First-principles data

1. a rearranged form of bare C54-TiSi2(001), after adsorbing 7.7 S per nm², 1.57 nm² cell: r²SCAN+rVV10 (remark: a rebuilt layer, which a real surface needn't reach; from a provisional projection) mean ICOHP of the intact back bonds to Si, Ti before the modification (surface Ti bonded to 2 S of the added atoms) -1.98 eV, mean ICOHP of the intact back bonds to Si, Ti after the modification (surface Ti bonded to 2 S of the added atoms) -1.59 eV